Fr3Ca2I7 in I4/mmm by r2SCAN+rVV10 → average Fr Bader charge 0.85 e, average Ca Bader charge 1.51 e, average I Bader charge -0.80 e